First-principles data

tetragonal CdIn₂GeN₄ [#121]
functional: HSE06, with r²SCAN's spin-orbit correction
calculated bandgap of the photodiode absorber: 1.16 eV

Ba3Sc2O5Cl2 [I4/mmm]
functional: HSE06, with r²SCAN's spin-orbit correction
calculated bandgap of the photodiode absorber: 5.20 eV

monoclinic Na₂Zn₂O₃ (sodium zinc oxide) [#14]
functional: HSE06, without spin-orbit coupling
calculated bandgap of the photodiode absorber: 2.70 eV

CaAl2O4 [P21], wavelength: 193, thickness: 2000, diameter: 80, bias: 5, gap: HSE06, bands: semilocal
functional: HSE06, without spin-orbit coupling
calculated bandgap of the photodiode absorber: 6.01 eV

monoclinic Ba₃Sb₂S₇ [#15]
functional: HSE06, with r²SCAN's spin-orbit correction
calculated bandgap of the photodiode absorber: 2.76 eV

B3 BeTe
functional: HSE06, with r²SCAN's spin-orbit correction
calculated bandgap of the photodiode absorber: 2.38 eV

ScAlO₃ perovskite [#62], wavelength: 193, thickness: 2000, diameter: 50, bias: 3, gap: HSE06, bands: semilocal, hole mobility: 49
functional: HSE06, without spin-orbit coupling
remark: with an input set by hand
calculated bandgap of the photodiode absorber: 6.57 eV

monoclinic K₂CeCu₂S₄ (potassium cerium copper sulfide) [#12]
functional: HSE06, with r²SCAN's spin-orbit correction
calculated bandgap of the photodiode absorber: 1.29 eV

LiLa(CN2)2 [P21/m]
functional: HSE06, with r²SCAN's spin-orbit correction
calculated bandgap of the photodiode absorber: 4.27 eV

tetragonal Zr₃GeO₈ [#121]
functional: HSE06, with r²SCAN's spin-orbit correction
calculated bandgap of the photodiode absorber: 5.77 eV

monoclinic Ba₇B₄S₁₃ [#15]
functional: HSE06, with r²SCAN's spin-orbit correction
calculated bandgap of the photodiode absorber: 3.47 eV

orthorhombic SbSiSe [#52]
functional: HSE06, with r²SCAN's spin-orbit correction
calculated bandgap of the photodiode absorber: 2.03 eV